Calculated properties

Cu(acac)2 adsorbed on Al/Cu-terminated η2-CuAl(001) (axes b < c < a), acac: acetylacetonate; optB88-vdW//rev-vdW-DF2 (remark: the same calculation in rev-vdW-DF2 missed its lab check on binding energies); harmonic Gibbs free energy of adsorption at 10 Pa and 200 °C: -3.29 eV; harmonic Gibbs free energy of adsorption at 10 Pa and 300 °C: -3.00 eV; harmonic Gibbs free energy of adsorption at 10 Pa and 400 °C: -2.71 eV
theta-aluminium oxide, (N_O + Mg_Al) complex, charge +1, spin 1/2, on the O site with 3 Al at a mean 1.83 Å and the Al site with 6 O at a mean 1.93 Å, about C1 symmetry, nucleus: Mg with 5 O at 1.94 to 2.08 Å, part of the defect, 2.75 Å from the atom with the most spin; r²SCAN on HSE06 geometries; e²qQ/h for ²⁵Mg: 15.2 MHz; Voronoi spin population of the atom: 0.008 electrons
reaction Hf(CH3)2(Cp)* → Hf(CH3)2* + (Cp)* on Hf/N-terminated HfN(100); RPBE//rev-vdW-DF2 (remark: a much lower path may exist; no saddle, and the path may rise further); forward barrier on the proposed reaction coordinate, measured from the adsorbed reactant: 2.01 eV
an N vacancy with added O near the interface of Al2O3 on GaN(0001), 6.2 Å into the GaN from interface 2, the N face, (000-1), of GaN against Al2O3; HSE06 (remark: one site in one model; not checked against measurements); defect passivation energy with a reservoir of O2 molecules and a mid-gap Fermi level in GaN (negative for an exothermic reaction): -5.16 eV; passivation reaction energy (negative if exothermic) from H2O, releasing H2 (Fermi level at mid-gap of GaN): -2.55 eV
wurtzite GaN with Zn on 8.33% of the cation sites and Hf on 8.33% of the cation sites, (0001) film at +2% biaxial strain, one quasi-random Ga40Zn4Hf4N48 cell, single domain; LDA (remark: not checked against measurements); elastic modulus C11: 304 GPa; elastic modulus C12: 115 GPa; elastic modulus C13: 102 GPa; elastic modulus C33: 302 GPa; elastic modulus C44: 89 GPa
a single Sb adatom at an A step (with a square microfacet) of Ru(0001); RPBE (remark: the same calculation in r2SCAN+rVV10 missed its lab check on barriers); upper-terrace diffusion barrier (hopping): 0.185 eV; ledge diffusion barrier, hopping at the foot of the step: 0.549 eV; step-descent barrier by hopping, from the upper step edge: 0.347 eV; excess energy of the hop-down transition state over the terrace-hop transition state: 0.267 eV; E_a for step descent by exchange (initial state at the upper step edge): 0.795 eV; saddle-point energy for step descent by exchange relative to the terrace-diffusion saddle point: 0.715 eV
LaF3 (0001), ligand transfer F* + Ga(CH3)3 → CH3* + GaF(CH3)2, which hands CH3 to a top La atom (originally bonded to 9 F), 1.33 nm² supercell; ωB97M-V//r²SCAN+rVV10 (remark: r2SCAN+rVV10 missed its lab check on barriers; a higher saddle may lie on the way; a lower path may exist; the ligand ends on another atom); overall energy barrier, desorption included (largest energy rise from any state to any later state): 2.73 eV
ordered Hf0.5Zr0.5O2 (#65), Er_Zr center; DD-RSH-CAM; distance of the Er atom from the lattice site, charge +1: 0.11 Å
bare TiN(100), C atom (in C12H29N3Ta; bonded to N and 3 C) of the adsorbed product of the step Ta(NtBu)(NEt2)3 → Ta(NtBu)(NEt2)2* + NEt2*, coverage 0.86 per nm²; r²SCAN ΔSCF on r²SCAN+rVV10 geometries (remark: not checked against measurements; the product may have lower forms; the hole is probably overscreened in this small cell); core-level C 1s binding-energy shift (relative to C bonded to N and 3 C in gaseous Ta(NtBu)(NEt2)3, after adding the adsorbate-free surface's work function): -0.98 eV; final-state (screening) part of the C 1s shift (relative to C bonded to N and 3 C in gaseous Ta(NtBu)(NEt2)3, after adding the adsorbate-free surface's work function): -1.64 eV
adsorbed CH3C(CH)CH2 on θ-CuAl2(101) with mixed Al/Cu termination; rev-vdW-DF2 (remark: this method missed its lab check); formation energy w.r.t. CH4(g) + H2(g): 3.51 eV
amorphous In-Ga-Zn-O (In:Ga:Zn = 1:2:1), O atom (bonded to 1 In, 1 Ga and 2 Zn; to 1 In, 1 Ga and 1 Zn without the defect; 3.91 Å from the defect) at an O vacancy holding two H (charge 0; as two H on metals; the missing O was bonded to 2 Ga and 1 Zn; nearest metals Ga at 1.7 Å, Zn at 2.6 Å, Ga at 2.6 Å, Ga at 3.1 Å and Ga at 3.1 Å); r2SCAN (remark: such values missed their lab check; a learned potential made the glass; includes a lasting rearrangement of the glass); ¹⁷O quadrupole coupling constant (C_Q): 4.45 MHz; quadrupolar asymmetry: 0.51
H/Si(110) at a coverage of one H on every top-layer Si atom, etch step (*Si)(*SiH)2SiBr + HBr(g) → (*SiH)2SiBr2 + *SiH (HBr breaking the Si-Si back bond), cell area 1.25 nm²; transition-state theory on HSE06-D3(BJ)//r²SCAN+rVV10 (remark: r2SCAN+rVV10 missed its lab check on barriers); log10 reaction rate (s⁻¹ per free site, from gas, 1 Torr, 25 °C): -31.5; log10 reaction rate (s⁻¹ per free site, from gas, 1 Torr, 250 °C): -16.5; log10 reaction rate (s⁻¹ per free site, from gas, 1 Torr, 600 °C): -8.5; common logarithm of the rate coefficient in s⁻¹ for crossing the barrier from the adsorbed state at 25 °C: -25.9; common logarithm of the rate coefficient in s⁻¹ for crossing the barrier from the adsorbed state at 250 °C: -9.3; common logarithm of the rate coefficient in s⁻¹ for crossing the barrier from the adsorbed state at 600 °C: -0.5